Simulation summary

YCoSn (Pnma) / r²SCAN / E_f: -0.50 eV atom⁻¹
tetragonal Cs₂CuFeCl₆ (I4/mmm) / r2SCAN+U+rVV10 / E_f: -1.54 eV atom⁻¹
tetragonal Cr₉Ga₂Si (P4₂/mmc) / r²SCAN / E_f: -0.01 eV atom⁻¹
orthorhombic Pt₂TiGe (Pmm2) / r²SCAN / E_f: -0.84 eV atom⁻¹
Y2ZnGeO6 (I41/a) / r²SCAN / E_f: -2.83 eV atom⁻¹
La2WO5(O2) (I4/mcm) / r2SCAN+rVV10 / E_f: -2.67 eV atom⁻¹
tetragonal BaZnO (P4/nmm), spin polarization neglected / r²SCAN / E_f: -1.83 eV atom⁻¹
CuMnTeS (P3m1) / r²SCAN / E_f: -0.52 eV atom⁻¹
orthorhombic LaMgNiN₂ (Pmmn) / r²SCAN / E_f: -0.88 eV atom⁻¹
orthorhombic InWN₃ (Cmme) / r2SCANh / E_f: -0.15 eV atom⁻¹
CuScCr4S8 (F-43m) / r²SCAN / E_f: -1.16 eV atom⁻¹
tetragonal Al(NO₃)₂F (P4₁) / r2SCAN+rVV10 / E_f: -1.22 eV atom⁻¹
monoclinic Ca₂SnTcO₆ (P2₁/c) / HSE / E_f: -2.29 eV atom⁻¹
PbTiO4 (Pbca) / r2SCAN+rVV10 / E_f: -2.19 eV atom⁻¹
trigonal BiCoGaO₆ (P321) / r2SCAN+U+rVV10 / E_f: -1.23 eV atom⁻¹
trigonal Si₂O₃I₂ (P321) / r2SCAN+rVV10 / E_f: -2.04 eV atom⁻¹
monoclinic FeCrTe₅ (P2₁/c) / r2SCAN+rVV10 / E_f: -0.17 eV atom⁻¹
CrRuO4 (P2/c) / r2SCAN+U / E_f: -1.70 eV atom⁻¹
monoclinic Pb₂F₃ (Pm) / r2SCAN+rVV10 / E_f: -2.31 eV atom⁻¹
tetragonal LiCa₄AuSi₂ (I4/mcm) / r²SCAN / E_f: -0.51 eV atom⁻¹
rhombohedral Fe₆GeO₈ (R3̄) / r2SCAN+U / E_f: -1.55 eV atom⁻¹
tetragonal Ti₁₈TaFeC₂₀ (I4/m) / r²SCAN / E_f: -0.88 eV atom⁻¹
orthorhombic CaYMnFeC₄ (Pmm2) / r²SCAN / E_f: -0.20 eV atom⁻¹
Mn2Fe2OsF15 (R-3c) / r2SCAN+U / E_f: -2.54 eV atom⁻¹
triclinic Cu₂Al₂O₅ (P1̄) / r²SCAN / E_f: -2.12 eV atom⁻¹
monoclinic LiVMoO₆ (Cm) / r2SCAN+rVV10 / E_f: -2.35 eV atom⁻¹
triclinic Ba₂V₂Se₅ (P1̄) / r²SCAN / E_f: -1.56 eV atom⁻¹
BaMnPd6 (Fm-3m) / r²SCAN / E_f: -0.22 eV atom⁻¹
monoclinic Mg₁₂Cd₂Zn₄Ni₃O₂₁ (Cm) / r2SCAN+U / E_f: -2.32 eV atom⁻¹
orthorhombic NaZnAl₂N₃ (Pbca) / r²SCAN / E_f: -0.96 eV atom⁻¹
hexagonal Fe₆Ge₂Si (P6̄2m) / r²SCAN / E_f: -0.08 eV atom⁻¹
rhombohedral BaGe(BO₃)₂ (R3̄c) / r2SCAN+rVV10 / E_f: -2.63 eV atom⁻¹